Simulation summary

1. SnSbAs2 (R3m): r2SCAN+rVV10 (remark: without LO-TO splitting) ω_max(Γ) 207 cm-1
2. NbRuCoAl (Pmmm): HSE06 (remark: without LO-TO splitting) ω_max(Γ) 340 cm-1
3. SrLaInO4 (I4mm, tetragonal): r2SCAN (remark: without LO-TO splitting) ω_max(Γ) 709 cm-1
4. Ba5Bi2OSe (P4/mmm, tetragonal): MACE-MPA-0 (machine-learned potential) (remark: without LO-TO splitting) ω_max(Γ) 158 cm-1